{"formula": "CrIr2Rh", "sg": "#40", "xc": "TM", "D(E) averaged from about 0.4 eV below to about 0.4 eV above E_F [states/eV per atom]": 0.875, "DOS spin polarization near E_F [%]": 36.43, "largest single-site spin moment (m_max) [μ_B]": 1.412}